DFT results

formula; space group; case; theory; remark; result
C4H10; P21/c; at 4 GPa; mTASK; doubtful; hole mass (harmonic mean over directions) 1.944 m_e
double perovskite Ba2UZnO6; -; (001)-plane biaxial strain: +4.5%; r²SCAN; -; calculated smallest direct gap 1.894 eV
LaTlInBiSe4; P2/m, #10; -; HSE; doubtful: it includes the strain energy of another functional's geometry; formation energy -0.99 eV per atom
Mg3ZnSTeSe2; Amm2, #38; cell parameters taken from Cd3ZnSTeSe2; GGA-PBEsol; -; bulk modulus 39 GPa
ZrNbO4; Pmmm, #47; cell parameters taken from ZrTiO4; r2SCAN+rVV10; -; density of states within about 0.4 eV of the Fermi level 0.417 states/eV per atom
Ge5Si4C; Imm2, #44; (001)-plane biaxial strain: +0.5%; BEEF-vdW; -; density of states within about 0.2 eV of the Fermi level 0.073 states/eV per atom
Co2RuSi2; R3m, #160; -; GGA-PBEsol; -; "spin polarisation near the Fermi level -27.24 %; largest spin moment on one atom 0.543 μB"
Au2SiSe3; Cmc2_1, #36; -; WC; -; mean electron effective mass 0.39 electron masses